Calculated properties

Bi6O3GeS5 (Cm, no. 8), close pair
functional: r2SCAN meta-GGA
remark: doubtful: it includes the strain energy of another functional's geometry
energy change ΔE on forming the pair from isolated defects: -1.270 eV

Zr5FePt2 (Pbam), (100) surface, 10.7 Å film
functional: HISS
work function φ: 3.02 eV

Al2PdFe2B2 (Cmmm, no. 65)
functional: DFT (PBEsol)
lowest zone-centre optic mode frequency (negative when imaginary): 95.52 1/cm

CrTiP (P-62m, no. 189)
functional: HSE06 hybrid DFT
theoretical energy band gap: 0.00 eV

ZnGe2O5 (C2/c, no. 15)
functional: N12
theoretical energy band gap: 2.31 eV

ordered InSe0.75S0.25 (P63mc, no. 186), As_S defect, 1 in 6
functional: DD-r2SCANH
theoretical widest gap in the density of states around EF: 0.619 eV
max. atomic spin moment ms: 0.227 Bohr magnetons

ScSeS (P21, no. 4)
functional: OFR2
remark: doubtful: the cell's symmetry or starting geometry may have kept it from a lower structure
mean density of states in a window of roughly ±0.2 eV centred on EF: 0.000 states/eV per atom

Al3NiHf2 (P63/mmc, no. 194), Mo_Hf defect, 1 in 12
functional: optB88-vdW
remark: doubtful: it includes the strain energy of another functional's geometry
substitution energy E_sub: 0.40 eV

AgPtRh (P2/m, no. 10)
functional: MACE-MPA-0 (machine-learned potential)
volume per atom: 15.8 Å^3/atom

Ga6LaCa2 (P6/mmm, no. 191)
functional: PET-MAD-S 1.6 (machine-learned potential)
elastic stiffness coefficient c44: 28.16 GPa
νH: 0.251
longitudinal wave velocity of the polycrystalline aggregate: 4.421 km s⁻¹
polycrystalline transverse sound velocity: 2.551 km s⁻¹
Debye characteristic temperature from elastic data: 296.2 K

Cu2ZnGeSTe3 (Cm)
functional: HSE12s
mean density of states in a window of roughly ±0.4 eV centred on EF: 0.017 states/eV per atom

PtNiSi (P4/nmm), (001) surface, 12.0 Å film
functional: r2SCAN+rVV10
work function φ: 4.88 eV

SnNi8La3 (Cm, no. 8), neutral Sn_Ni defect (site 3 of 4), 36-atom cell
functional: DFT-LDA
mean density of states in a window of roughly ±0.4 eV centred on EF: 0.741 states/eV per atom

Pd5S2 (P-1, no. 2), neutral Va_Pd defect (3-fold site), 28-atom cell
functional: MS-B86bl
mean density of states in a window of roughly ±0.4 eV centred on EF: 0.587 states/eV per atom

Ti4BN2 (Cmcm, no. 63), neutral Va_N defect, 42-atom cell, from the pure elements
functional: HSE06 hybrid DFT
remark: doubtful: it includes the strain energy of another functional's geometry
formation enthalpy: 4.31 eV

Sc3Ru2Al (P4/mmm), (101) surface, 12.3 Å film
functional: HSE06 hybrid DFT
theoretical energy band gap: 0.00 eV

Zr2Ge (I4/mcm, no. 140), (101)-oriented surface, 8.3 Å film
functional: DFT (PBEsol)
work function φ: 3.51 eV

VMoS4, neutral Va_S defect (next to 1 Mo and 2 V) in a sheet, 36-atom cell
functional: r2SCAN+SOC
mean density of states in a window of roughly ±0.4 eV centred on EF: 0.391 states/eV per atom

Nb4N5 (I4/m, no. 87), Hf_Nb defect, 25% Hf
functional: DFT (PBEsol)
mean density of states in a window of roughly ±0.4 eV centred on EF: 0.248 states/eV per atom

MgInBi (F-43m), (110) surface, 12.4 Å film
functional: WC
remark: doubtful: it includes the strain energy of another functional's geometry
E_surf: 0.55 J m⁻²

GaAgScLa (F-43m, no. 216), neutral Sc_La defect, 32-atom cell
functional: BLYP
mean density of states in a window of roughly ±0.4 eV centred on EF: 0.953 states/eV per atom

Sc6SiAs2Se3 (C2/m, no. 12), neutral Va_Se defect (site 1 of 2), 36-atom cell
functional: r2SCAN meta-GGA
mean density of states in a window of roughly ±0.4 eV centred on EF: 0.353 states/eV per atom

Ni4Pd4Pt (I4/mmm, no. 139), (110)-oriented surface, 11.3 Å film
functional: PBEsol+DMFT
largest long-lived d-shell local moment in the paramagnetic state: 0.746 Bohr magnetons
max. instantaneous d moment: 1.060 Bohr magnetons
quasi-particle mass in units of the bare band mass: 2.388

Bi3GaAl2Cd3Te3 (Cm, no. 8)
functional: HISS
volume per atom: 33.0 Å^3/atom